Computed values

ωB97M-V//ωB97X-D3(BJ) run on gas-phase dissociation CoCp(CO)(py)⁻ → CoCp(CO)⁻ + pyridine, py: pyridine (remark: not checked against measurements; spin-contaminated) finished: 0 K dissociation energy = 0.38 eV
r²SCAN+rVV10 run on an uncharged 180° domain wall in an SnS-type monolayer of SiTe, started between two rows, two walls per 6 cells (remark: not checked against measurements; the gap closes, so it's sensitive to the k-mesh; the wall may be at a saddle, and functionals differ widely) finished: σDW (negative if stripe domains are more stable) = 95.56 meV/Å
DD-PBE0 on HSE06 geometries run on HfSiO4 (space group I41/amd), F on O's site next to N on O's site, charge -1, spin 1/2, about Cs symmetry, nucleus: O with 1 Si at 1.65 Å and 2 Hf at 2.08 to 2.25 Å, 1.65 Å from the atom with the most spin, mean of 2 alike (remark: this charge is never the stable one; the sign means little, as η is near 1) finished: CQ(¹⁷O) = 2.73 MHz
G0W0@ωB97X-D3(BJ)//ωB97X-D3(BJ) run on gaseous pyrazole (remark: not checked against measurements) finished: binding energy of occupied level 10 counted down from the HOMO, degenerate levels counted once = 20.2 eV, binding energy of occupied level 11 counted down from the HOMO, degenerate levels counted once = 24.7 eV, binding energy of occupied level 12 counted down from the HOMO, degenerate levels counted once = 25.8 eV, binding energy of occupied level 13 counted down from the HOMO, degenerate levels counted once = 31.9 eV
DD-PBE0 on HSE06 geometries run on monoclinic hafnium(IV) oxide, H interstitial defect complexed with substitutional W on the Hf site, charge -1, spin 1, about C1 symmetry, nucleus: W with 1 H at 1.64 Å and 7 O at 2.01 to 2.67 Å, part of the defect and with the most spin (remark: transition-metal guests' couplings missed their lab check; much of the isotropic part may be the PAW potential's error; the PAW potential made test molecules' isotropic parts too large; the orbital term is left out, and may be large; the isotropic part lacks core polarization) finished: tungsten-183 isotropic HFCC = -181 MHz
r2SCAN meta-GGA run on theta-Al2O3 (space group C2/m), interstitial Pt, in the lowest form on its migration path (remark: a rival form or path lies close; not checked against measurements) finished: algebraically smallest eigenvalue of Pij, the elastic dipole tensor, in the +2 charge state with EF at the valence-band edge (positive if the crystal expands) = 25.7 eV, middle of the three eigenvalues of the elastic dipole P, charge state q = +2, Fermi level pinned at the VBM, P > 0 for expansion = 32.7 eV, highest principal component of the elastic dipole tensor, P_max (charge state +2, Fermi level at the valence band maximum, positive for expansion of the host) = 35.2 eV
RPBE//r²SCAN+rVV10 run on m-ZrO2(001) with 7.5 bridging OH nm⁻², after Cl substitution of 7.5 OH nm⁻², removal of one surface atom as ZrCl4(g), 1.07 nm² supercell (remark: not checked against measurements; an upper bound) finished: removal energy of the most easily removed site found, with surface species providing any ligands = -1.27 eV
HSE06 hybrid DFT run on 4H-SiC (space group P63mc), Al on Si's site next to interstitial F, in its lowest form at each charge (remark: the pair may not be bound; not checked against measurements) finished: ΔEf (q = -2, EF = E_VBM) at a hydrostatic volume change ΔV/V0 = -1.5% = 276 meV, ΔEf (q = -2, EF = E_VBM) at a hydrostatic volume change ΔV/V0 = +1.5% = -271 meV, formation energy at -2% (001) biaxial strain relative to the unstrained crystal, charge state -2, Fermi level at the valence band maximum = 475 meV, formation energy at +2% (001) biaxial strain relative to the unstrained crystal, charge state -2, Fermi level at the valence band maximum = -819 meV, change in defect formation energy at -1% strain under uniaxial stress along [100] for charge state -2, most favorable orientation, Fermi level at the VBM = -13 meV, change in defect formation energy at +1% strain under uniaxial stress along [100] for charge state -2, most favorable orientation, Fermi level at the VBM = -204 meV
HSE06 hybrid DFT run on O vacancy near the monoclinic-ZrO2(001)/amorphous-SiO2 interface, site 3.5 Å inside monoclinic ZrO2, counted from interface 2, coordinated to 3 Zr (remark: one site in one model; this method missed its lab check) finished: isotropic 91Zr hyperfine splitting constant of the atom bearing the most spin density, in the +1 charge state = -126.1 MHz
r²SCAN+rVV10 run on one adsorbed Pd atom on an Pt(100) substrate (remark: this method missed its lab check on metal adatoms) finished: adsorption energy relative to the free atom (negative = bound) = -4.390 eV
rev-vdW-DF2 run on adsorbate-free rutile-type TiO2(110), ordered monolayer of the carboxylic acid C7H5F9O2 (R-COOH → RCOO* + H*, R = 1H,1H,2H,2H-perfluorohexyl, H* on a surface anion), grafting density 2.61 molecules/nm², 1 per simulation cell (remark: this kind of calculation missed its lab check; sensitive to the slab's thickness; such changes were mostly too negative) finished: coating-induced vacuum level shift without band bending = -0.25 eV
r²SCAN ΔSCF run on amorphous SiO2 between TiN(001) electrodes with 1.7 more O per nm², Ti atom (bonded to 5 N at 2.02 to 2.14 Å and 1 H at 2.08 Å; bonded to the added H; in the electrode's outer plane) at H on O's site (2.0 Å into the amorphous SiO2 from the electrode's outer plane) in a stack (remark: atoms' shifts narrowly missed their lab check; one small model of the interface) finished: Ti 2p BE shift vs. the same atom without the defect = 0.07 eV
r2SCAN meta-GGA run on VN (space group P-6m2), Pd migration by the vacancy mechanism, on V's site, paired with a vacancy of V, rich limits set by the pure elements or spontaneous vacancies, ignoring other compounds (remark: this method missed its lab check; a structure wasn't relaxed in its final electronic state; diffusion in real samples may be far faster) finished: activation energy for diffusion including vacancy formation in the vanadium-rich limit = 6.94 eV, activation energy for diffusion including vacancy formation in the nitrogen-rich limit = 4.23 eV
r²SCAN+rVV10 run on SiH2Cl2 adsorbed on OH-terminated Si(111), with one OH on each top Si atom, molecular adsorbate, areal density 0.87 nm⁻² (remark: an idealized termination) finished: Q_Bader(adsorbate), net = 0.00 e, vacuum level shift upon adsorption = 0.43 eV
DLPNO-CCSD(T)/CBS//B3LYP-D4 plus ωB97M-V/SMD solvation run on F⁻ attack on a MoO2(OH)-OMoO2OH cluster representing MoO3 with Mo–O bond rupture in aqueous medium, extra explicit waters: 3, etchant: 1 M, path: new group binds to the metal first (remark: this method missed its lab check; the change with temperature is unreliable; the metal has fewer neighbors than in many solids, so may react far more easily than its film; the metal may hold too few waters; ωB97M-V's barriers on metals are below measured ones; forms with a further bridge, which can be much lower, were left out) finished: log10(k_Eyring/s⁻¹) per bond at 80 °C with 1 mol/L etchant = 4.8
RPBE on rescaled r²SCAN geometries run on Pd2Si (space group P-62m), interstitial C, under 1 bar each of CH4 and H2, if no compound forms (remark: not checked against measurements) finished: log10 of the equilibrium concentration of dissolved C in atoms per host atom at 100 °C = -41.9, log10 of the equilibrium concentration of dissolved C in atoms per host atom at 400 °C = -21.1, log10 of the equilibrium concentration of dissolved C in atoms per host atom at 800 °C = -11.2
r²SCAN+rVV10 run on CO adsorbed on bare Ge(111), with adatoms and rest atoms (2×2), coverage 0.60 per nm², intact (remark: at best metastable, as a reacted form is lower in r2SCAN+rVV10) finished: slab deformation energy = 0.00 eV, energy cost of distorting the adsorbate from its free geometry to its adsorbed geometry = 0.00 eV, interaction energy of the strained adsorbate and surface in the distortion/interaction analysis = -0.18 eV, adsorption energy contribution from nonlocal vdW correlation = -0.10 eV, ΔZPE_ads = 0.02 eV, highest harmonic vibrational frequency of the adsorbate = 2169 1/cm
rev-vdW-DF2 run on the reaction CH3O* → HCHO* + H* on Al/Cu-terminated θ-CuAl2(101) (remark: not checked against measurements) finished: ΔE of reaction with adsorbates at infinite separation = 0.68 eV
rev-vdW-DF2 run on the reaction WOCl4* → WOCl3* + Cl* on Si-terminated tetragonal WSi2(112) precovered with 7.2 H per nm², 1.24 nm² cell (remark: the layer rearranges into a higher form than its reference, and a lower one may exist; DFT didn't follow the whole path) finished: breaking W-Cl bond distance at the TS = 2.36 Å, TS imaginary mode frequency with a frozen slab (absolute value) = 21 1/cm, q_Bader(ads) at the TS = -1.02 e, ZPE correction to Ea,fwd = -0.01 eV
r²SCAN+rVV10 run on hydroxylated (101) surface of α-cristobalite SiO2, 4.9 OH nm⁻², all single silanols, reaction O-Mn(C5H5)* + NH3 → O-Mn(NH2)* + CpH (co-reactant's ligand exchange; following O-H* + MnCp2 → O-Mn(C5H5)* + CpH; the grafted Mn is bonded to one O and one OH of the surface), 1.63 nm² supercell (remark: the reference surface isn't in its lowest form) finished: ΔZPE‡ (transition state minus adsorbed state) = -0.15 eV, zero-point correction to ETS, with the separated reactants as the zero of energy = -0.05 eV, zero-point vibrational energy (ZPVE) correction to the adsorption energy of the reactant before it reacts = 0.10 eV, ΔE_ZPE of the overall reaction, from separated reactants to separated products = 0.03 eV
harmonic transition-state theory on optB88-vdW//rev-vdW-DF2 run on the reaction CHCHCHCH* → CHCHCCH* + H* on Hf/N-terminated HfN(100) (remark: the same calculation in rev-vdW-DF2 missed its lab check on barriers) finished: 200 °C forward rate constant, log10(k/s⁻¹) = 1.0, 300 °C forward rate constant, log10(k/s⁻¹) = 3.2, 400 °C forward rate constant, log10(k/s⁻¹) = 4.8, log10 of the site-normalized backward rate constant in s⁻¹ at unit coverages, 300 °C = 5.0
DD-PBE0 run on oxygen vacancy in amorphous In–Y–O (In:Y = 5:1) (remark: a learned potential made the glass; not checked against measurements; some of its traps are shallow in r2SCAN, and may ionise in a larger cell; leaves out sites that trap nothing; at some sites another trap is over 1 eV lower) finished: spread (1σ) of the +2/0 defect transition level over sites = 0.44 eV, σ of ε(+2/0) over sites, after any downhill hop at each charge = 0.59 eV, inter-site standard deviation of the ε(+2/0) transition level, same-site charge states = 0.54 eV
HSE06 on r²SCAN geometries run on amorphous ternary oxide containing indium and gallium in a mole ratio of 2 to 1, O atom (bonded to 1 In and 2 Ga at 1.84 to 2.13 Å), defect-free quenched configuration #6 (remark: such values missed their lab check; a learned potential made the glass) finished: nuclear quadrupole coupling constant C_Q of ¹⁷O = 6.11 MHz
r²SCAN+rVV10 run on tetragonal (P42/nmc) phase of ZrO2 with cation-site Al on 6.25% of cation sites and anion-site Cl on 3.12% of anion sites, cell and ions relaxed to zero stress, single Zr30Al2O62Cl2 SQS cell (remark: not checked against measurements) finished: calculated E_gap (counting any defect levels) = 4.41 eV
ωB97X-D3(BJ) run on transition state of the gas-phase reaction Hf(MeCp)2(CH3)2 + HOSiH2OSiH2OH → Hf(OSiH2OSiH2OH)(MeCp)2(CH3) + CH4, singlet path, step 1 of 2; path: direct proton transfer from the second OH; second reactant: a molecular model of a pair of neighbouring silanols; surface modeled: silica finished: imag. freq. (abs. value) = 299 1/cm, internuclear distance R(Hf–O) of the additional bond between the two reactant fragments = 2.38 Å, Mayer bond order (MBO) of the additional Hf–O bond linking the reactants = 0.30, internuclear distance R(Hf–H) of the additional bond between the two reactant fragments = 2.28 Å, Mayer bond order (MBO) of the additional Hf–H bond linking the reactants = 0.13, Σq_Hirshfeld (atoms of reactant 1) = 0.05 e
TASK run on an O vacancy near the interface of nitrided SiO2 on 4H-SiC(11-20), 2.0 Å into the amorphous SiO2 from interface 1, at a site bonded to 2 Si (remark: one site in one model; one charge is only metastable; the same calculation in HSE06 missed its lab check) finished: E(+2/0) − EV in terms of the 4H-SiC valence band edge = -0.45 eV, E(+1/0) − EV in terms of the 4H-SiC valence band edge = -1.07 eV
ωB97M-V/SMD//B3LYP-D4 run on the aqueous cleavage of the Si-C bond of SiF3-CH2OH (a cluster model of a low-k film, as made or after a plasma) by HF, 3 further explicit waters, etchant at 1 mol/L, associative path (remark: this method missed its lab check; the change with temperature is unreliable) finished: Gibbs energy of activation at 80 °C taken as the largest increase from the reactants or any preceding minimum = 131.4 kJ/mol, log10(k_Eyring/s⁻¹) per bond at 80 °C with 1 mol/L etchant = -6.6
r²SCAN + T-matrix and Boltzmann transport run on zinc-blende ZnSe (space group F-43m), Si on Se's site, neutral, 2 unpaired electrons, 1e20 defects/cm³ (remark: this method missed its lab check; leaves out scattering by the defect's spin or reorientation; rough, as its electronic state depends on the k-points) finished: mean phonon-defect scattering rate τ⁻¹ at 0.5 THz from the mass perturbation VM alone = 0.010 ns⁻¹, mean phonon-defect scattering rate τ⁻¹ at 1 THz from the mass perturbation VM alone = 0.18 ns⁻¹, mean phonon-defect scattering rate τ⁻¹ at 1.5 THz from the mass perturbation VM alone = 1.1 ns⁻¹, mean phonon-defect scattering rate τ⁻¹ at 2 THz from the mass perturbation VM alone = 5.5 ns⁻¹, mean phonon-defect scattering rate τ⁻¹ at 3 THz from the mass perturbation VM alone = 14 ns⁻¹
HSE06 hybrid DFT run on V_Ga near the interface of Si3N4 on the polar faces of Al0.25Ga0.75N, site 5.8 Å inside Al0.25Ga0.75N from interface 1, where the metal face (0001) of Al0.25Ga0.75N meets Si3N4, with 4 N nearest neighbours (remark: one site in one model; the defect moves or rebonds away from this site; this method missed its lab check) finished: defect level above the Al0.25Ga0.75N VBM for a change of charge from +4 to +3 with atoms frozen in the initial-state geometry = 0.94 eV, ionic relaxation energy in charge state +3 after a vertical transition from charge state +4 = 0.72 eV, configuration coordinate displacement ΔQ for the +4/+3 transition = 1.9 amu^½ Å
HSE06 hybrid DFT run on anosovite-type tritantalum pentanitride, Pd interstitial defect (remark: a lower state may be missing; a charge may not be stable; this method missed its lab check on levels) finished: ZPL energy for hole capture by the +1 charge state = 1.33 eV, structural relaxation energy after a defect of charge +1 captures a hole = 0.83 eV, average phonon energy for hole capture in charge state +1 = 48 meV, HR factor S, lower limit (h⁺ capture, charge state +1) = 17.2, classical NMP hole-capture barrier (initial charge state +1) = 0.08 eV
r2SCAN meta-GGA run on amorphous ternary oxide containing indium and zinc in a mole ratio of 1 to 3, Zn atom (bonded to 4 O; 2.32 Å from the defect) at interstitial H (charge +1; as a hydroxyl; nearest metals Zn at 2.3 Å, Zn at 2.4 Å, In at 2.7 Å, Zn at 2.9 Å and Zn at 3.2 Å) (remark: not checked against measurements; a learned potential made the glass; includes a lasting rearrangement of the glass; without the cell's charged background, about 0.2 eV higher per unit of positive charge; with the core hole its sign may differ) finished: initial-state Zn 1s core-level shift (CLS) from the mean Zn binding energy in the defect-free film = 0.19 eV, initial-state zinc 1s core-electron binding energy minus that of the same atom without the defect = 0.03 eV
r²SCAN+rVV10 run on amorphous Y2O3, reaction Y-O + HCl → Y-Cl + H-O of one molecule with one Y-O bond, at one 2.32 Å bond picked for a low transition state, with the attacked Y bonded to 6 O, and the leaving O to 3 Y at angles of 96° and 131° to the bond (remark: this method missed its lab check on reaction energies; a learned potential made the glass; other bonds change too; the search is unsure in glasses with a metal; the molecule falls apart with no barrier) finished: energy change on reaction, starting from the free gas and the gas-free glass (negative when favoured) = -1.37 eV